Crystal	Space group	Method	Remark	Hole effective mass mh* harmonically averaged over directions [m_e]
Pb3HgSe2Te2	R-3m, No. 166	DFT (PBEsol)	doubtful: the gap is so narrow that the bands may be inverted	1.651